| crystal | symmetry | method | result |
|---|---|---|---|
| In1 Pt6 Sn1 | P4/mmm, tetragonal | r2SCAN | real part of the dielectric function at 633 nm 3.3; dielectric loss factor ε″ at 633 nm wavelength 42 |
| Ta3Nb4Ni6 | R-3m | r2SCAN | electronic DOS at the Fermi energy 1.03 per eV per atom |
| MnNb2O6 | C2/m | r²SCAN+U shifted to the HSE06 gap | optical absorption edge at 1 μm⁻¹ (direct transitions only) 3.88 eV; calculated absorption threshold measured from the band-gap energy 0.10 eV; optical absorption edge at 10 μm⁻¹ (direct transitions only) 4.55 eV; coefficient of direct absorption for 589 nm light 0.00 per μm; ideal solar cell efficiency for a 0.5 μm thick absorber with direct absorption only 0.1 % |
| CsScUS5 | Cmcm | r²SCAN+rVV10 | shortest S–S bond length 2.09 Å; minimum Sc–S interatomic distance 2.57 Å; minimum U–S interatomic distance 2.76 Å; minimum Cs–S interatomic distance 3.49 Å |